Computed values

Q: What does r²SCAN+SOC give for Rb3Ag3P2 (space group R-3m)?
A: The valence spin splitting is 0.00 meV, the valence spin splitting coefficient α is 0.00 eV Å, the conduction spin splitting is 0.00 meV and the conduction spin splitting coefficient α is 0.00 eV Å.

Task: estimate the r²SCAN+SOC result for RbAu(SO4)2 (space group #2).
Answer: valence spin splitting 0.00 meV, valence spin splitting coefficient α 0.00 eV Å, conduction spin splitting 0.00 meV and conduction spin splitting coefficient α 0.00 eV Å

Task: estimate the r²SCAN+SOC result for C4H4Ag2O4S (space group #14).
Answer: valence spin splitting 0.00 meV, valence spin splitting coefficient α 0.00 eV Å, conduction spin splitting 0.00 meV and conduction spin splitting coefficient α 0.00 eV Å

Q: What does r²SCAN+SOC give for C4H3BrO4 (space group #2)?
A: The valence spin splitting is 0.00 meV, the valence spin splitting coefficient α is 0.00 eV Å, the conduction spin splitting is 0.00 meV and the conduction spin splitting coefficient α is 0.00 eV Å.

Task: estimate the r²SCAN+SOC result for NaLi4ReO6 (space group #12).
Answer: valence spin splitting 0.00 meV, valence spin splitting coefficient α 0.00 eV Å, conduction spin splitting 0.00 meV and conduction spin splitting coefficient α 0.00 eV Å

Q: What does r²SCAN+SOC give for C15H12CrN2O2S2 (space group #2)?
A: The valence spin splitting is 0.00 meV, the valence spin splitting coefficient α is 0.00 eV Å, the conduction spin splitting is 0.00 meV and the conduction spin splitting coefficient α is 0.00 eV Å.

Q: What does r²SCAN+SOC give for HfSnF6 (space group #225)?
A: The valence spin splitting is 0.00 meV, the valence spin splitting coefficient α is 0.00 eV Å, the conduction spin splitting is 0.00 meV and the conduction spin splitting coefficient α is 0.00 eV Å.

Q: What does r²SCAN+SOC give for C6H10N3O6PZn (space group P-1)?
A: The valence spin splitting is 0.00 meV, the valence spin splitting coefficient α is 0.00 eV Å, the conduction spin splitting is 0.00 meV and the conduction spin splitting coefficient α is 0.00 eV Å.

Q: What does r²SCAN+SOC give for BaSr2ZrO5 (space group #71)?
A: The valence spin splitting is 0.00 meV, the valence spin splitting coefficient α is 0.00 eV Å, the conduction spin splitting is 0.00 meV and the conduction spin splitting coefficient α is 0.00 eV Å.

Q: What does r²SCAN+SOC give for CaLaNS (space group #160)?
A: The valence spin splitting is 98 meV and the conduction spin splitting is 0.00 meV.

Q: What does r²SCAN+SOC give for CsYCuCl5 (space group #15)?
A: The valence spin splitting is 0.00 meV, the valence spin splitting coefficient α is 0.00 eV Å, the conduction spin splitting is 0.00 meV and the conduction spin splitting coefficient α is 0.00 eV Å.

Task: estimate the r²SCAN+SOC result for Tl2US2Br4 (space group #12).
Answer: valence spin splitting 0.00 meV, valence spin splitting coefficient α 0.00 eV Å, conduction spin splitting 0.00 meV and conduction spin splitting coefficient α 0.00 eV Å

Task: estimate the r²SCAN+SOC result for Cs2LiInP2 (space group #72).
Answer: valence spin splitting 0.00 meV, valence spin splitting coefficient α 0.00 eV Å, conduction spin splitting 0.00 meV and conduction spin splitting coefficient α 0.00 eV Å

Q: What does r²SCAN+SOC give for Cs2MgGeBr6 (space group #225)?
A: The valence spin splitting is 0.00 meV, the valence spin splitting coefficient α is 0.00 eV Å, the conduction spin splitting is 0.00 meV and the conduction spin splitting coefficient α is 0.00 eV Å.

Task: estimate the r²SCAN+SOC result for NaSr2GaP3 (space group #12).
Answer: valence spin splitting 0.00 meV, valence spin splitting coefficient α 0.00 eV Å, conduction spin splitting 0.00 meV and conduction spin splitting coefficient α 0.00 eV Å

Q: What does r²SCAN+SOC give for Pb2P2S6 (space group P21/c)?
A: The valence spin splitting is 0.00 meV, the valence spin splitting coefficient α is 0.00 eV Å, the conduction spin splitting is 0.00 meV and the conduction spin splitting coefficient α is 0.00 eV Å.